With PBEsol, we obtain for Sn in I41/amd (A5-type structure, uniaxial tensile stress along [001], all other stress components zero) (remark: the same calculation in r2SCAN missed its lab check; in r2SCAN an instability sets in before the peak) a tensile σ_ideal (first true-stress peak) of 5.06 GPa.

Calculations on an ordered alloy with oxygen at a site fraction x = 1/16 on the germanium sublattice of Ge in Fd-3m (charge-neutral Ge15O supercell, space group Imm2, [111] tensile loading, all other stresses zero) with RPBE (remark: not checked against measurements; the cell distorts with no load, and only one orientation of that was followed; earlier instabilities weren't tested) yield a tensile σ_ideal (first true-stress peak) of 8.30 GPa, an engineering tensile strain at peak stress of 17.5 % and a relative change in ideal tensile strength (ITS) compared with the undoped material of -23.9 %.

With RPBE, we obtain for Ti substituting for Cu at the Σ5 (310)[001] symmetric tilt grain boundary in fcc Cu (one Ti atom per 0.20 nm² of boundary, pulled along its normal at 0 K with the lateral lattice held, 40-site bicrystal 3.6 Å across at its narrowest with boundaries 12 Å apart) (remark: not checked against measurements; usually a few % past an instability) an ideal tensile strength (maximum normal stress) of 16.7 GPa.

With PBEsol, we obtain for MgF2 in P42/mnm (rutile-type, tension parallel to [110] (other stress components fully relaxed)) (remark: the same calculation in r2SCAN missed its lab check; in r2SCAN an instability sets in before the peak) a tensile σ_ideal (first true-stress peak) of 13.6 GPa.

Calculations on Al3Ir in P63/mmc (Na3As-type phase, stretched in the [10-10] direction under uniaxial stress conditions) with RPBE (remark: the same calculation in r2SCAN missed its lab check) yield a tensile σ_ideal (first true-stress peak) of 7.88 GPa.

Calculations on ScN in Fm-3m ([100] tensile deformation with full transverse and shear relaxation) with RPBE (remark: the same calculation in r2SCAN missed its lab check; in r2SCAN an instability sets in before the peak) yield a tensile σ_ideal (first true-stress peak) of 19.3 GPa.

With RPBE, we obtain for TaN in P-62m (ε phase, tension parallel to [2-1-10] under uniaxial-stress conditions) (remark: the same calculation in r2SCAN missed its lab check) a tensile σ_ideal (first true-stress peak) of 51.2 GPa.

With r2SCAN, we obtain for Al3Sc in Pm-3m (L12 structure, under a constant hydrostatic tension of 2 GPa, in tension along [111], other stresses relaxed, stress and strain counted from the hydrostatic state) (remark: not checked against measurements) a tensile σ_ideal (first true-stress peak) of 14.2 GPa and an engineering tensile strain at peak stress of 17.5 %.

With PBEsol, we obtain for ZnO in P63mc (wurtzite phase, tensile loading along [0001] at a fixed pressure of −2 GPa, remaining stresses relaxed, stress and strain measured from the hydrostatically loaded crystal) (remark: not checked against measurements) a tensile σ_ideal (first true-stress peak) of 23.8 GPa and an engineering tensile strain at peak stress of 15 %.

With PBEsol, we obtain for NaCl in Fm-3m (in tension along [110], other stresses relaxed) (remark: the same calculation in r2SCAN missed its lab check; in r2SCAN an instability sets in before the peak) a tensile σ_ideal (first true-stress peak) of 5.23 GPa.

With RPBE, we obtain for IrSi in Pnma (isostructural with MnP, axes chosen so that b < a < c, pulled parallel to [100], only the axial stress nonzero) (remark: the same calculation in r2SCAN missed its lab check; the crystal gives way abruptly) a tensile σ_ideal (first true-stress peak) of 14.3 GPa.

With PBEsol, we obtain for VSi2 in P6222 (C40 crystal, stretched in the [2-1-10] direction, cell otherwise free to relax) (remark: the same calculation in r2SCAN missed its lab check) a tensile σ_ideal (first true-stress peak) of 31.5 GPa.